crystal  space group  case  theory  remark  average outward relaxation of the first-neighbor shell around the defect [Å]  greatest distance moved by any host atom [Å]
In<sub>2</sub>AlP<sub>3</sub>  P-3m1, #164  neutral P vacancy (V<sub>P</sub>) (next to 6 In), cell size N<sub>atoms</sub> = 24  PBE  -  0.099  0.099
MgHg2N2  P-3m1  neutral N vacancy, 35-atom cell  r²SCAN  -  0.001  0.234
TiSn2SSe5  P3m1  neutral S vacancy, 36-atom cell  PBE+D3(BJ)  -  0.008  0.689
WMo<sub>3</sub>Se<sub>3</sub>S<sub>3</sub>Te<sub>2</sub>  Pm, #6  neutral S antisite on the Se site (S<sub>Se</sub>) (site 3 of 3), cell size N<sub>atoms</sub> = 24  PBE+D3(BJ)  -  -0.025  0.038
HfZrCN  P4/mmm, #123  neutral Hf vacancy (V<sub>Hf</sub>), cell size N<sub>atoms</sub> = 32  PBEsol  -  0.117  0.121
Ca<sub>3</sub>SiO  Imma, #74  neutral Si vacancy (V<sub>Si</sub>), cell size N<sub>atoms</sub> = 30  PBEsol  -  0.063  0.261
Ba<sub>2</sub>MnO<sub>3</sub>  C2/c, #15  neutral Ba vacancy (V<sub>Ba</sub>) (site 1 of 2), cell size N<sub>atoms</sub> = 24  PBE  not the ground state  0.243  0.531
TiMnO<sub>3</sub>  R3c, #161  neutral Ti vacancy (V<sub>Ti</sub>), cell size N<sub>atoms</sub> = 40  PBEsol  -  0.222  0.366
monoclinic Cd4SSeTe2  Pm, monoclinic  neutral V_Te center (site 1 of 2), 32-site supercell  PBEsol  -  -0.326  0.818
WMoSTe<sub>3</sub>  P3m1, #156  neutral Te vacancy (V<sub>Te</sub>) (site 1 of 3), +2.4% biaxial strain in the (0001) plane of the ordered structure, 24-atom supercell  rev-vdW-DF2  -  -0.203  0.251
normal spinel Mg2TiO4  Fd-3m  neutral Mg-on-Ti antisite, 28-atom cell  PBE  -  0.147  0.147
Ti<sub>4</sub>Al<sub>2</sub>CN  P-3m1, #164  neutral C antisite on the N site (C<sub>N</sub>), cell size N<sub>atoms</sub> = 32  PBE  -  0.007  0.011
In<sub>2</sub>GaAlAs<sub>4</sub>  R3m, #160  neutral In vacancy (V<sub>In</sub>) (site 2 of 2), cell size N<sub>atoms</sub> = 32  r²SCAN  -  -0.248  0.322
GeSi<sub>3</sub>O<sub>8</sub>  C2, #5  neutral Ge antisite on the Si site (Ge<sub>Si</sub>) (site 1 of 2), cell size N<sub>atoms</sub> = 24  LDA  -  0.118  0.143
Fe<sub>2</sub>Se<sub>3</sub>O<sub>9</sub>  P6<sub>3</sub>/m, #176  neutral Fe antisite on the Se site (Fe<sub>Se</sub>), cell size N<sub>atoms</sub> = 28  r²SCAN  not the ground state  0.096  0.139
NaZnAs  P4/nmm, #129  neutral Zn vacancy (V<sub>Zn</sub>), +2.25% biaxial strain in the (001) plane, 24-atom supercell  PBEsol  -  0.002  0.113
AlGaP<sub>2</sub>  P-4m2, #115  neutral Ga vacancy (V<sub>Ga</sub>), cell size N<sub>atoms</sub> = 32  PBE  -  -0.052  0.053
TiTaSi<sub>4</sub>  Amm2, #38  neutral Si vacancy (V<sub>Si</sub>) (site 4 of 4), cell size N<sub>atoms</sub> = 30  PBEsol  -  -0.039  0.161
W2C  Pbcn  neutral C vacancy, 24-atom cell  PBE  -  -0.056  0.063
AlBN<sub>2</sub>  P3m1, #156  neutral B vacancy (V<sub>B</sub>), -1% biaxial strain in the (0001) plane, 36-atom supercell  PBEsol  -  0.284  0.378
HfTi<sub>3</sub>N<sub>4</sub>  Pm-3m, #221  neutral Ti antisite on the Hf site (Ti<sub>Hf</sub>), cell size N<sub>atoms</sub> = 32  r²SCAN  -  -0.026  0.040
Co<sub>2</sub>NiSi<sub>6</sub>  P-3m1, #164  neutral Co antisite on the Ni site (Co<sub>Ni</sub>), cell size N<sub>atoms</sub> = 36  PBEsol  -  -0.028  0.031
Al<sub>6</sub>PAs<sub>4</sub>Sb  P3m1, #156  neutral P antisite on the Sb site (P<sub>Sb</sub>), cell size N<sub>atoms</sub> = 48  PBE  -  -0.196  0.214
HfSeTe  P3m1, #156  neutral Hf vacancy (V<sub>Hf</sub>), cell size N<sub>atoms</sub> = 27  PBE+D3(BJ)  -  0.002  0.070